Compound; Space group; Functional; ΔHf [eV per atom]
BaZn3Al; I4mm; PET-OMat-S (machine-learned potential); -0.19